{"formula": "HfNi4Hg", "sg": "F-43m", "xc": "PBEsol", "Poisson's ratio (Hill average)": 0.311, "longitudinal speed of sound in a polycrystal [km/s]": 4.883, "transverse speed of sound in a polycrystal [km/s]": 2.556, "elastic Debye temperature [K]": 361.8}
{"formula": "Nb4ReMo", "sg": "Cmmm", "case": "at 1.5 GPa", "xc": "r2SCAN", "volume [Å³/atom]": 17}
{"formula": "AgCd2SbSe4", "sg": "#8", "xc": "TASK", "remark": "doubtful", "mean electron mass [m_e]": 0.49}
{"formula": "C14H18Br2N2Pd", "sg": "P-1", "case": "at 2 GPa", "xc": "HSE06+D3(BJ)", "mean electron mass [m_e]": 3.54}
{"formula": "niobium monoxide (NbO)", "sg": "#221", "case": "uniaxial strain ∥ [111]: +0.75%", "xc": "rMGGAC", "density of states within about 0.2 eV of the Fermi level [states/eV per atom]": 0.341}
{"formula": "Hf5TiRh4", "sg": "P4/mmm", "xc": "r2SCAN-L", "remark": "doubtful: it includes the strain energy of another functional's geometry", "energy of formation [eV/atom]": -0.7}
{"formula": "Hf2WSi3C6", "sg": "#156", "xc": "LDA", "density of states within about 0.4 eV of the Fermi level [states/eV per atom]": 0.214}
{"formula": "ordered Ge1.25Si1.75C", "sg": "#6", "case": "uniaxial strain ∥ [001]: +2%, transverse dimensions constant", "xc": "optPBE-vdW", "density of states within about 0.4 eV of the Fermi level [states/eV per atom]": 0.083}